a (101)-oriented Ge2 Ni2 Sr1 surface [I4/mmm, #139] (no spin) was studied in GGA-PBE, where its work function equals 4.3 eV.
a (0001)-oriented Cu2 Rb1 Si1 surface [P63/mmc, #194] was studied in r²SCAN+rVV10, where its work function equals 1.8 eV.
The (010) surface of Ba2PdAu [Pmn21] was studied in r²SCAN, where its work function equals 2.0 eV.
Within r²SCAN, a (101)-oriented FeB-type YCu surface [Pnma, #62] is found to have a work function of 2.7 eV.